LaTaCoAu in Amm2, on the lattice of LaHfCoAu
functional: LAK
density of states within about 0.2 eV of the Fermi energy: 0.843 states/eV per atom
mean Fermi velocity ⟨vF⟩: 3.154 10⁵ m/s

Ba2FeNbO6 (BFN) in P4/mmm, uniaxial [100] strain of +1%
functional: PBEsol
remark: not the ground state
average volume per atom: 13 A^3/atom